Computed values

Task: estimate the GGA-PBEsol result for a neutral Ga vacancy (site 1 of 2) in Ga4Al3As7 in C2 (56-atom cell, from the pure elements) (remark: doubtful).
Answer: ΔEf 3.5 eV

Q: What does PET-OMat-S (machine-learned potential) give for a neutral Zr-on-Al antisite defect in Zr5AlSb3 in P6_3/mcm (36-site supercell, all Δμ = 0 relative to the elemental phases)?
A: The ΔEf is 2.5 eV.

Task: estimate the r²SCAN result for a neutral Ga vacancy (5-fold site) in YSc5Ga2N8 in Cm (48-site supercell, all Δμ = 0 relative to the elemental phases).
Answer: ΔEf 5.3 eV

Task: estimate the r²SCAN result for a neutral Zn-on-P antisite defect (4-fold site) in Ca3Cu2Zn2P4 in P-3m1 (44-site supercell, all Δμ = 0 relative to the elemental phases) (remark: doubtful).
Answer: ΔEf 3.0 eV

Task: estimate the OFR2 result for neutral interstitial N in CaCu4In in F-43m (24-site supercell, all Δμ = 0 relative to the elemental phases) (remark: doubtful: it includes the strain energy of another functional's geometry).
Answer: ΔEf 0.6 eV

Q: What does HSE give for a neutral Hf vacancy in HfTi4C5 in I4/m (40-atom cell, from the pure elements) (remark: doubtful: it includes the strain energy of another functional's geometry)?
A: The ΔEf is 10.1 eV.

Q: What does r²SCAN give for a neutral Ni-on-Gd antisite in GdNi2O4 in I41/a (28-atom cell, from the pure elements) (remark: doubtful: it includes the strain energy of another functional's geometry)?
A: The ΔEf is 8.4 eV.

Q: What does HSE give for a neutral In vacancy (next to 3 As and 1 Sb) in In4Ga3As4Sb3 in Cm (42-site supercell, all Δμ = 0 relative to the elemental phases) (remark: doubtful: it includes the strain energy of another functional's geometry)?
A: The ΔEf is 2.1 eV.

Task: estimate the HSE result for a neutral Ta vacancy (next to 6 Mo, 2 Nb and 6 Ta) in Ta4NbMo3 in Pmmm (32-site supercell, all Δμ = 0 relative to the elemental phases) (remark: doubtful: it includes the strain energy of another functional's geometry).
Answer: ΔEf 4.5 eV

Task: estimate the MS-PBEl result for a neutral Ga-on-Sb antisite defect (next to 1 Ga and 3 In) in In3Ga3As4Sb2 in Pm (24-site supercell, all Δμ = 0 relative to the elemental phases) (remark: doubtful: it includes the strain energy of another functional's geometry).
Answer: ΔEf 0.8 eV

Q: What does GGA-PBEsol give for a neutral La vacancy (site 1 of 2) in BaLa5S8 in I-4 (28-atom cell, from the pure elements) (remark: doubtful: the cell, or its vacuum, may be too small for this result)?
A: The ΔEf is 4.5 eV.

Q: What does MACE-MPA-0 (machine-learned potential) give for a neutral Cu vacancy (11-fold site) in Cu3In2 in P-3m1 (supercell of 45 atoms, under copper-rich conditions)?
A: The ΔEf is 0.2 eV.

Task: estimate the HSE result for a neutral He interstitial in Ba5Ag3 in Fmmm (32-atom cell, Ba-rich) (remark: doubtful: it includes the strain energy of another functional's geometry).
Answer: ΔEf 0.8 eV

Q: What does r²SCAN give for a neutral Fe-on-Mg antisite defect in MgFe2 in P6_3/mmc (supercell of 36 atoms, under magnesium-rich conditions)?
A: The ΔEf is 0.2 eV.

Task: estimate the DFT-LDA result for neutral interstitial Li in SrZrTeO6 in P312 (27-site supercell, all Δμ = 0 relative to the elemental phases) (remark: doubtful: it includes the strain energy of another functional's geometry).
Answer: ΔEf -1.9 eV

Task: estimate the DFT-LDA result for a neutral In vacancy (next to 4 As) in In2Al4As3Sb3 in P3m1 (48-atom cell, from the pure elements) (remark: doubtful: it includes the strain energy of another functional's geometry).
Answer: ΔEf 3.3 eV

Task: estimate the AM05 result for a neutral Ta vacancy (site 4 of 5) in Hf2Ta5MoC6 in P1 (28-site supercell, all Δμ = 0 relative to the elemental phases) (remark: doubtful: it includes the strain energy of another functional's geometry).
Answer: ΔEf 5.7 eV

Q: What does r2SCAN+rVV10 give for a neutral Pb vacancy (next to 3 S and 3 Se) in MgPb2S2Se in P3m1 (24-site supercell, all Δμ = 0 relative to the elemental phases)?
A: The ΔEf is 2.7 eV.

Task: estimate the MACE-MPA-0 (machine-learned potential) result for a neutral Al-on-Mo antisite defect in Mo2AlN in P6_3/mmc (32-site supercell, all Δμ = 0 relative to the elemental phases).
Answer: ΔEf -1.0 eV

Q: What does HSE give for a neutral Tl vacancy (8-fold site) in Pd3Tl2Se2 in R-3m (28-site supercell, all Δμ = 0 relative to the elemental phases) (remark: doubtful: it includes the strain energy of another functional's geometry)?
A: The ΔEf is 1.4 eV.

Q: What does r²SCAN give for a neutral Ag vacancy in Sc2PdAg in Fm-3m (32-site supercell, all Δμ = 0 relative to the elemental phases)?
A: The ΔEf is 1.0 eV.

Q: What does GGA-PBEsol give for neutral interstitial N in Pt3Ag4 in R3 (supercell of 28 atoms, under silver-rich conditions)?
A: The ΔEf is 2.3 eV.

Task: estimate the GGA-PBEsol result for a neutral S vacancy (next to 2 Mo and 1 Ta) in ZrTa2MoS8 in Pmm2 (24-site supercell, all Δμ = 0 relative to the elemental phases) (remark: doubtful: it includes the strain energy of another functional's geometry).
Answer: ΔEf 3.2 eV

Task: estimate the GGA-PBEsol result for a neutral Sr vacancy (next to 3 Ba, 7 Ca and 2 Sr) in Ba2Sr3Ca4 in C2/m (36-site supercell, all Δμ = 0 relative to the elemental phases).
Answer: ΔEf 1.0 eV

Task: estimate the HSE result for a neutral In vacancy in InGaTe3 in P1 (30-atom cell, from the pure elements) (remark: doubtful: it includes the strain energy of another functional's geometry).
Answer: ΔEf 2.1 eV

Task: estimate the DFT-LDA result for a neutral K vacancy in KBaSb in P31m (27-site supercell, all Δμ = 0 relative to the elemental phases) (remark: doubtful: it includes the strain energy of another functional's geometry).
Answer: ΔEf 1.8 eV

Task: estimate the DFT-LDA result for neutral interstitial O in RbLiSiF6 in P312 (27-site supercell, all Δμ = 0 relative to the elemental phases) (remark: doubtful: it includes the strain energy of another functional's geometry).
Answer: ΔEf 2.0 eV

Q: What does GGA-PBEsol give for a neutral Ga vacancy in Ti3GaC in Cmmm (30-site supercell, all Δμ = 0 relative to the elemental phases)?
A: The ΔEf is 3.7 eV.

Task: estimate the OFR2 result for a neutral Se vacancy (next to 3 Sn) in SnZnSe2 in P6_3mc (32-site supercell, all Δμ = 0 relative to the elemental phases) (remark: doubtful: it includes the strain energy of another functional's geometry).
Answer: ΔEf 1.6 eV

Q: What does GGA-PBEsol give for a neutral Si vacancy in Y3Si2 in P4/mbm (30-atom cell, Y-rich)?
A: The ΔEf is 0.7 eV.

Task: estimate the r²SCAN result for a neutral Ni-on-Rh antisite (site 1 of 3) in Ta2Rh3Ni3 in Pmmm (32-atom cell, from the pure elements) (remark: doubtful: it includes the strain energy of another functional's geometry).
Answer: ΔEf 0.5 eV

Q: What does r2SCAN+SOC give for neutral interstitial C in AuAgSb in F-43m (24-site supercell, all Δμ = 0 relative to the elemental phases)?
A: The ΔEf is 5.5 eV.